Computed values

We ran SOGGA11 on a P atom occupying a C lattice site (site 1 of 2) in monoclinic VNb₂CN₂ [Pm] (1 of 4 replaced) and found that its electronic density of states near the Fermi level (within about 0.4 eV) is 0.467 states/eV per atom.

We ran PET-OMat-S (machine-learned potential) on Nb2Ru6B [Fm-3m] and found that its average volume per atom is 14 Å³ per atom.

When the cubic Mn(1 1 1) surface [Pm3̄n] (6.6 Å thin film) is calculated with SCAN+rVV10 (remark: doubtful), the electronic density of states near the Fermi level (within about 0.2 eV) is 0.604 states/eV per atom, the electron spin polarization in an energy window around E_F is -4.47 % and the max. atomic spin moment m_s is 3.969 μB.

When a Te atom occupying a Ge lattice site in pyrite-type GeN₂ (1 of 8 replaced) is calculated with PBEsol, the substitutional energy is 4.9 eV.

We ran r2SCAN on a neutral Ge monovacancy (site 4 of 4) in orthorhombic FeLa₂Ge₄ [Amm2] (simulation box of 35 atoms) and found that its electronic density of states near the Fermi level (within about 0.4 eV) is 0.481 states/eV per atom, its electron spin polarization in an energy window around E_F is -15.70 %, its cell spin magnetic moment is 13.4 μB and its max. atomic spin moment m_s is 2.660 μB.

We ran r²SCAN+D3(BJ) on a neutral Ge vacancy in SrAg4Ge2 [P2/m] (28-atom cell, from the pure elements) (remark: doubtful: it includes the strain energy of another functional's geometry) and found that its defect formation energy is 1.2 eV.

When a H atom occupying an O lattice site (next to 1 Cu) in orthorhombic CuSr₂O₃ [Immm] (1 of 15 replaced) is calculated with MACE-MPA-0 (machine-learned potential), the substitutional energy is 3.2 eV.

When the tetragonal Cu₄PdPt₅(1 1 0) surface [P4/mmm] (5.8 Å thin film) is calculated with r2SCAN, the γ_surf is 2.0 J/m^2.